PBE+U gives CaMnGe2O7 (space group Ama2) a net magnetic moment μ of 0.27 μB per atom.
PBE gives ZnNi2O4 (space group Fd-3m) (no spin) a lattice parameter along the a axis of 8.279 Å, a ρ_calc of 5.777 g cm⁻³ and an average nearest-neighbour interatomic distance of 1.966 Å.
GFN1-xTB (tight binding) predicts that indium nitride (-1.5% equibiaxial strain in (0001)) has a softest optical mode frequency at q = 0 (negative if unstable) of 67.92 1/cm.
revTPSS predicts that MoZrSe₂Te₂ (space group Pm, monoclinic) (cell parameters taken from TiMoSe₂Te₂) has a DOS near EF (about ±0.4 eV) of 0.634 states/eV per atom.
PBEsol gives WHfSe₅ (space group I4mm, tetragonal) a DOS near EF (about ±0.2 eV) of 0.589 states/eV per atom.
WC predicts that yttrium orthoaluminate (space group R3̄, rhombohedral) (remark: doubtful) has an effective mass of electrons of 2.05 m_0.
r2SCAN+rVV10 gives PtTiS₄ (space group C2/m, monoclinic) a volume per atom of 19.4 Å³/atom.
In experiments on WTe2 (1T', 6-layer polytype), the band gap is 0.06 eV (quantum spin Hall monolayer on bilayer graphene/6H-SiC, scanning tunneling spectroscopy). GW (G0W0 from PBEsol) predicts that 2H-WTe2 (space group P63/mmc) has a theoretical band gap of 0.97 eV.
Experiment gives ZnTe (F-43m) a bulk modulus of 50.9 GPa. LDA predicts that zinc telluride has a bulk modulus B0 of 55 GPa.
PBE gives HfWO2 (space group P-6) a ρ_calc of 13.60 g cm⁻³, an average nearest-neighbour interatomic distance of 2.134 Å, a lattice parameter along the a axis of 4.935 Å, a cell length c of 6.847 Å and a d_avg (Hf site to first-shell neighbours) of 2.157 Å.
PBE predicts that BaSrCaMgSi2O8 (space group P3m1) (-3% uniaxial strain along [0001]) has a strain-induced change in total energy of 9.248 meV per atom and a uniaxial stress σ (positive in tension) of -7.594 GPa.
LAK predicts that SnTiCa₂O₆ (space group Fm3̄m, cubic) (remark: doubtful) has an effective mass of electrons of 2.48 m_0.
PET-MAD-S 1.6 (machine-learned potential) gives Li4SrSe2Br2 (space group P4/mmm) (remark: without LO-TO splitting) a top zone-centre optical mode of 444 1/cm.
PBEsol gives GeSi2 (space group P3m1) (+2% uniaxial strain along [0001]) an effective mass of electrons of 0.27 m_0.
r2SCAN+rVV10 gives TaFeSe₄ (space group Cmmm, orthorhombic) (remark: not the ground state) a DOS near EF (about ±0.2 eV) of 0.744 states/eV per atom, a spin polarisation of the electronic states near the Fermi level of -43.06 % and a maximum site-projected spin moment of 2.980 Bohr magnetons.
HSE06@PBE predicts that HfGeSi₄N₈ (space group Pm, monoclinic) has a theoretical band gap of 4.25 eV.